DFT results

According to r²SCAN+rVV10, glassy silicon magnesium oxynitride (Si0.86Mg0.14O1.353N0.338) (remark: a learned potential made the glass; this method failed its lab check; its conductivities tend to be low) has an Allen–Feldman thermal conductivity κAF at T = 100 K of 0.460 W/(m K), an Allen–Feldman thermal conductivity κAF at T = 150 K of 0.678 W/(m K), an Allen–Feldman thermal conductivity κAF at T = 200 K of 0.833 W/(m K), an Allen–Feldman thermal conductivity κAF at T = 250 K of 0.945 W/(m K), an Allen–Feldman thermal conductivity κAF at T = 400 K of 1.14 W/(m K) and an Allen–Feldman thermal conductivity κAF at T = 500 K of 1.21 W/(m K). At the r²SCAN+rVV10 level, glassy HfTiZrOx (Hf:Ti:Zr = 83:9:8) (remark: a learned potential made the glass) shows an electronic dielectric constant εel of 4.49 and a relative permittivity εr (static) of 20.6. According to DFT-HSE06, Br incorporated on the O site in glassy hafnium-silicon-nitrogen-oxygen (18.2 at.% Hf, 18.2 at.% Si, 18.2 at.% N and 45.5 at.% O) (mean over sites) (remark: this method missed its lab check in oxides; a learned potential made the glass; only 1 of 6 sites gave a value) has an unrelaxed charge transition level from E_VBM, 0 → +1 in the 0 geometry of 1.91 eV, a vertical trap depth below the conduction band edge for q = 0 → +1 of 2.27 eV, an unrelaxed charge transition level from E_VBM, 0 → -1 in the 0 geometry of 4.29 eV, a vertical trap depth below the conduction band edge for q = 0 → -1 of -0.11 eV, an unrelaxed charge transition level from E_VBM, -1 → 0 in the -1 geometry of 2.62 eV and a vertical trap depth below the conduction band edge for q = -1 → 0 of 1.56 eV. At the r²SCAN+rVV10 level, glassy Al0.61Si0.26Ta0.13O1.76 (remark: a learned potential made the glass) shows an isochoric specific heat capacity from harmonic phonons at 100 K of 0.191 kJ/(kg K), an isochoric specific heat capacity from harmonic phonons at 150 K of 0.317 kJ/(kg K), an isochoric specific heat capacity from harmonic phonons at 200 K of 0.426 kJ/(kg K), an isochoric specific heat capacity from harmonic phonons at 250 K of 0.515 kJ/(kg K), an isochoric specific heat capacity from harmonic phonons at 300 K of 0.587 kJ/(kg K) and an isochoric specific heat capacity from harmonic phonons at 400 K of 0.688 kJ/(kg K).